First-principles data

crystal, space group, functional, result
dithorium triselenide, #166, r2SCAN+rVV10, spin polarization of the current (negative for minority spin) 0.00 %; rms electron velocity at the Fermi level 4.28 10⁵ m/s; smallest principal value of the plasma frequency tensor 0.54 eV; ρ0λ 31.3 10⁻¹⁶ Ω m²; product of bulk resistivity and mean free path along the most favourable axis 21.3 10⁻¹⁶ Ω m²; resistivity–mean free path product along the least favorable axis 484.3 10⁻¹⁶ Ω m²
YMn4Ga4Al4, I4/mmm, DFT-r2SCAN, density 5.70 g/cc; formation energy with respect to competing phases 53 meV/atom; cohesive energy 3.62 eV per atom; N(EF) 0.46 per eV per atom
Mg2SnGeP4, I-4, strained cells' stresses (r2SCAN), longitudinal (P-wave) modulus fed into AMSET 111 GPa
Mg2Ge2As3P, #5, Boltzmann equation in r2SCAN, "relative coherence contribution to the lattice thermal conductivity at 300 K (r2SCAN) 0.53 %; r2SCAN Boltzmann-transport lattice thermal conductivity anisotropy (highest/lowest direction) at 300 K 1.14; worst-direction phonon thermal conductivity kph at 300 K (Boltzmann transport, r2SCAN) 13.52 W/(m·K); mean phonon Γ/ω (r2SCAN, 300 K) 0.8 %; BTE-calculated mean phonon thermal conductivity κph at 300 K using the r²SCAN functional 14.26 W/(m·K)"